DFT results

Calculations on titanium orthosilicate (TiSiO4) (F-43m) (-0.75% biaxial strain in the (001) plane) with SevenNet-0+D3(BJ) (machine-learned potential) yield an average volume per atom of 21 Å³/atom.
Calculations on IrCu5 (R-3m) (at 3 GPa) with PBE yield an electronic density of states near the Fermi level (within about 0.2 eV) of 0.577 states/eV per atom.
Calculations on KGaHg2 (F-43m) (on the lattice of KIn2Ga) with PBEsol (remark: without LO-TO splitting) yield a highest Γ-point phonon frequency of 156 cm-1.
Calculations on AuAg2Pd3 (Amm2) with LDA yield an electronic density of states near the Fermi level (within about 0.2 eV) of 0.482 states/eV per atom.
Calculations on IrNiSi4 (C2/m) with PBE yield an average distance from the Ir site to its 8 nearest neighbors of 2.465 Å.
With WC, we obtain for RbLaMn4As4 (C2/m) (remark: doubtful) an electronic density of states near the Fermi level (within about 0.2 eV) of 0.269 states/eV per atom.
With PBE+rVV10L, we obtain for Pd3Ni3GeSi2 (P-6) (+0.5% biaxial strain in the (0001) plane) an electronic density of states near the Fermi level (within about 0.2 eV) of 0.268 states/eV per atom.
With PBEsol, we obtain for Ag2In3 (C2/m) an electronic density of states near the Fermi level (within about 0.2 eV) of 0.346 states/eV per atom.